Calculated properties

Crystal	Symmetry	System	Functional	Energy of hydrolysis to HCl [eV per H₂O]
Cs2NaCrCl6	Fm-3m	anion: Cl	HSE	0.19